Calculated properties

formula  system  theory  ZPE contribution to the surface reaction barrier E_a, referenced to the adsorbed reactant [eV]  zero-point energy correction to the transition-state energy relative to the separated reactants [eV]  ΔZPE_ads before reaction [eV]  change in the product's energy relative to the separated reactants on including ZPE [eV]
H-covered Si(111) surface, apart from the reacting sites  reaction GeH4(g) → GeH3* + H* (dissociative adsorption) at two neighbouring top atoms (bare Si and bare Si), 1.15 nm² surface cell  r2SCAN+rVV10  -0.01  -0.02  -0.01  0.05